DFT results

- clean TiN (100) facet, bis(ethylbenzene)molybdenum adsorbed on a full inhibitor layer of trimethoxy(propyl)silane (bound by Si(nPr)(OMe)3 → SiC5H13O2* + CH3O*; 1.7 per nm²), less one molecule per cell,, simulation cell cross-section 1.78 nm²: optB88-vdW//r2SCAN+rVV10 (remark: not checked against measurements; its electronic state is in doubt) non-dissociative adsorption energy (negative if bound) -1.17 eV
- L12 TaRh3 [Pm-3m]: DFT (r2SCAN) (remark: not checked against measurements) ρ₀λ figure of merit in the constant-mean-free-path approximation 9.98 ×10⁻¹⁶ Ω m²
- gaseous tris(diethylamido)aluminium (Al(NEt2)3), C atom (bonded to 3 H and C; one of 6 alike), isolated, in vacuum: HSE06 ΔSCF on r2SCAN+rVV10 geometries (remark: its lab check passed, but lacked some of these elements) C 1s photoelectron peak position on a vacuum-referenced binding-energy scale calibrated with one experimental line 290.11 eV, shift in C 1s core ionisation energy relative to carbon attached to 4 H in CH4 gas -0.73 eV
- *AlCl3 + *CuI → *AlCl3I + *Cu on Al-terminated θ-phase CuAl2(001): r2SCAN+rVV10//rev-vdW-DF2 (remark: the same calculation in rev-vdW-DF2 missed its lab check) activation energy relative to the separately adsorbed reactants 0.68 eV
- 4H-SiC(0001), with one OH on each top Si atom, reaction Ru(tmm)(CO)3 → Ru(tmm)(CO)2* + CO (Ru(tmm)(CO)3 = tricarbonyl(trimethylenemethane)ruthenium), 0.98 nm² cell: optB88-vdW//r2SCAN+rVV10 (remark: r2SCAN+rVV10 missed its lab check on barriers; a higher saddle may lie on the way; on the hexagonally stacked one of this polytype's two terraces) activation energy from the adsorbed state 1.75 eV, transition-state energy relative to the separated reactants 1.16 eV
- clean (110)-oriented RuAl surface, surface Al atom (bonded to 6 Ru and 3 Al, and to 2 C and Cr of the adsorbate; 0.1 Å below the adsorbate-free surface's top heavy atom) beside reacted Cr(CO)6 (split into C5CrO5 (on Al and Ru) and CO (on Al and Ru)), adsorbate coverage of 1.00 per nm²: RPBE ΔSCF on r2SCAN+rVV10 geometries (remark: its lab check passed, but had no case like this; its calibration, in a metal, may not carry over; other products may be lower) aluminum 2p3/2 electron binding energy below the Fermi level after calibration against a single experimental peak 72.35 eV
- a free-standing (011) film of 8 cation layers cut from polar orthorhombic (Pca21) ZrO2, polar axis c, with 2 H2O taken up on each face per 38 Å² cell: r2SCAN+rVV10 (remark: not checked against measurements) energy of the parent bulk crystal relative to the bulk monoclinic (P21/c) phase 34.8 meV per cation
- clean Co(0001) surface, reaction Ru(tmm)(CO)3 → C7H5O3Ru* + H* (by C-H scission; Ru(tmm)(CO)3 = tricarbonyl(trimethylenemethane)ruthenium) at a full inhibitor layer of butanethiol (bound by BuSH → C4H9S* + ½ H2; 6.1 per nm²), less one molecule per cell,, in-plane cell area 1.47 nm², pressure of the gas 10 Pa: transition-state theory on r2SCAN+rVV10 (remark: not checked against measurements; the top may be a constrained point on the way into the layer; with estimated vibrations) log10 of the attempt frequency for reaction from the adsorbed state in s⁻¹ at 250 °C 12.2
- a 6-atom Ir cluster on bare MgO(100), unreacted with the surface: DFT-PBEsol (remark: the same calculation in r2SCAN+rVV10 missed its lab check) energy of the heaped or upright form less the flat-lying form -2.30 eV
- OH-terminated a-MoO3 (4.1 OH/nm²) as a model for molybdenum native oxide, reaction [C6H5N]H* + Hf(NMe2)4 → [C6H5N]Hf(NMe2)3* + HNMe2 (Hf(NMe2)4 = tetrakis(dimethylamido)hafnium) at a full inhibitor layer of aniline (bound by aniline + OH* → C6H6N* + H2O; 2.7 per nm²), less one molecule per cell,, simulation cell cross-section 1.46 nm²: r2SCAN+rVV10 (remark: not checked against measurements; one patch of a glass that a learned potential made) reaction energy before product desorption, relative to the separated reactants -1.75 eV, overall reaction energy, separated reactants to separated products -0.84 eV
- TiSi2 [Fddd], H substituting for Si in an off-center position, a < b < c: RPBE (remark: not checked against measurements) formation energy relative to the most stable H site in the extreme Ti-rich limit, where a native defect has zero formation energy 0.85 eV, formation energy relative to the most stable H site in the extreme Si-rich limit, where a native defect has zero formation energy 2.53 eV, ΔE_f relative to the most stable H site (midpoint chemical potentials) 1.69 eV
- Ag at the Cu Σ11 (332) symmetric tilt GB with [1-10] tilt axis (fcc), Cu-site substitution, d = 0.7 Å from the GB plane, GB area per solute 1.20 nm²: DFT (r2SCAN) (remark: this method missed its lab check) segregation energy relative to a substitutional site in bulk Cu (negative = favorable segregation) -0.21 eV
- Sn(NMe2)4 adsorbed on Si(111), with one CH3 on each top Si atom, coverage 0.87 per nm², intact: r2SCAN+rVV10 (remark: not checked against measurements) adsorbate binding energy E_b (more negative = stronger binding) -0.55 eV
- elementary step TaF5* + * → TaF4* + F* on TaSi2(10-12) with Si termination: rev-vdW-DF2 (remark: this method missed its lab check; the barrier may be too low, as DFT didn't follow the whole path) activation barrier relative to the adsorbed reactant 0.41 eV, transition-state energy referenced to the vapor-phase reactant -0.31 eV
- Ti-doped polar orthorhombic Hf0.5Zr0.5O2 (Pca2₁) with Ti on 6.25% of cation sites, biaxially strained (-1%) (001) film, single Hf15Zr15Ti2O64 SQS, coherent polarization reversal, O-crossing path through Pbcm (cation planes traversed): DFT (r2SCAN) (remark: not checked against measurements) switching barrier E_b 143.1 meV per formula unit, relative energy of the reversed state (initial state = 0, dopants not redistributed) 0.4 meV per formula unit, spontaneous polarisation along c, taken as half the switched charge 68.3 μC/cm2
- amorphous InGaZnO4, O atom (bonded to 1 In, 1 Ga and 1 Zn; 2.76 Å from the defect) at an O vacancy holding two H (charge 0; as two H on metals; the missing O was bonded to 2 In and 1 Ga; nearest metals In at 2.0 Å, Ga at 2.0 Å, In at 2.9 Å, Ga at 3.6 Å and Ga at 3.9 Å): LAK on r2SCAN geometries (remark: such values missed their lab check; a learned potential made the glass; includes a lasting rearrangement of the glass) ¹⁷O quadrupole coupling constant (C_Q) 4.66 MHz
- zinc-blende AlAs [F-43m], Sc on Al's site, with the pure elements as reservoirs: rev-vdW-DF2 with HSE06 band edges (remark: not checked against measurements) defect formation energy E^f for a mid-gap Fermi level -0.20 eV, stable charge state q at midgap E_F 0.00 e
- gas-phase reaction WOF2 → WOF + F: RPBE//PBE0-D3(BJ) Δ_rH(298 K) 574.7 kJ/mol
- zinc-blende SiGe [F-43m], Sb on Si's site next to interstitial H, an ordered alloy, net spin 0 μB at charge +2 and 1 μB at charge +1, in a metastable form at charge +1: DFT (r2SCAN) (remark: one charge is never the lowest (negative U); the pair isn't bound at some charges; such energies were too low in their lab check) vertical transition energy for radiative electron capture, initial charge state +2 0.42 eV, vertical absorption energy for exciting an electron from the defect at charge +1 to the conduction band 0.54 eV, vertical photoluminescence energy for hole capture at charge +1 0.24 eV, vertical optical transition energy for hole ionization at q = +2 0.36 eV
- O2 on a distorted clean cubic TaN(100) surface, 0.65 intact molecules per nm²: r2SCAN+rVV10 (remark: the thin slab distorts; the surface is metastable, as it has a lower form; at best metastable, as a reacted form is lower in r2SCAN+rVV10) shortest bond length between an O atom of the adsorbate and an Ta atom of the surface 1.98 Å, largest change in d(O–O) from the free to the adsorbed molecule 0.255 Å
- reaction H3PO3(g) → HOPHO2(g) + H(g), parent molecule: phosphonic acid: r2SCAN-D4//ωB97X-D3(BJ) (remark: not checked against measurements) BDE at 0 K 4.47 eV
- bare NiAl(110) following oxygen adsorption, 17.3 × 10¹⁴ cm⁻² O added, reaction O(g) → O(surface), 0.92 nm^2 surface supercell: r2SCAN+rVV10 (remark: this method missed its lab check; a rebuilt layer, which a real surface needn't reach; r2SCAN+rVV10's magnetism here may be an artefact) integral reaction energy at this coverage, averaged from zero coverage -7.01 eV
- NiYC2 [Amm2], relaxed using the r2SCAN functional, a the shortest axis and c the longest: DFT-PBEsol (remark: the lattice has imaginary phonons at 295 K in one or more functionals) Sharvin conductance per unit area through the (001) plane 0.215 ×10¹⁵ S/m², Sharvin conductance per unit area through the (100) plane 0.573 ×10¹⁵ S/m², Sharvin conductance per unit area through the (010) plane 0.278 ×10¹⁵ S/m², Sharvin conductance per unit area through the (110) plane 0.457 ×10¹⁵ S/m², Sharvin conductance per unit area through the (101) plane 0.498 ×10¹⁵ S/m², Sharvin conductance per unit area through the (011) plane 0.256 ×10¹⁵ S/m²
- bare Mo(110), diethylzinc adsorbed on a full inhibitor layer of aniline (bound by aniline → C6H6N* + ½ H2; 2.6 per nm²), less one molecule per cell,, 1.54 nm² cell: optB88-vdW//r2SCAN+rVV10 (remark: not checked against measurements) non-dissociative adsorption energy (negative if bound) -1.62 eV